First-principles data

Compound	Space group	System	Theory	Calculated energy gap [eV]	observed
Fe$_5$Al$_3$ intermetallic	Cmmm	-1.5% uniaxial strain along [001]	PBEsol+SOC	0.00	-
Ag$_3$NbS$_3$Te	R3m	-	hybrid DFT (HSE06)	2.28	-
tungsten sulfide WS$_3$	Pm$\bar{3}$m	+0.5% uniaxial strain along [111]	DFT (PBEsol)	0.00	-
Sc$_2$VAsO$_8$	I$\bar{4}$	+1% uniaxial strain along [001]	DSH	5.37	-
Fr$_3$RbBrCl$_3$	Amm2	on the lattice of Fr3KBrCl3	DD-r2SCANH	7.19	-
Ni$_5$Ag$_3$ intermetallic	Fmmm	-3.6% uniaxial strain along [100]	PBEsol+DMFT	0.00	-
S	P$\bar{1}$	at 0.5 GPa	HSE12s	3.26	S (Fddd) at ambient pressure: band gap 2.65 eV (direct)
Nb$_2$Ru$_7$Co intermetallic	P3m1	-	DFT (r2SCAN)	0.00	-
Pd$_2$Au$_8$InSn intermetallic	P$\bar{1}$	-	DFT (r2SCAN)	0.00	-
Ni$_2$In$_3$ intermetallic	P$\bar{3}$m1	+1.5% uniaxial strain along [11-20], other dimensions held	DFT (r2SCAN)	0.00	-
tetragonal CrB	I41/amd	at 10 GPa	hybrid DFT (HSE06)	0.00	CrB (orthorhombic, Bf type, Cmcm) at ambient pressure: band gap 0 eV (metallic, no gap)
Ti$_2$CrPt$_9$ intermetallic	P4/mmm	-	TM	0.00	-
niobium nickel silicide NbNiSi$_3$	Cmmm	+0.8% uniaxial strain along [001]	HISS	0.00	-
copper mercury gallium telluride CuHg$_2$GaTe$_4$	I$\bar{4}$	-	r2SCANh	0.58	-
zirconium molybdenum oxide ZrMo$_2$O$_8$	C2/m	+1.6% uniaxial strain along [001]	TASK	3.78	-
UPTe	I4/mmm	-	HSE03	0.00	-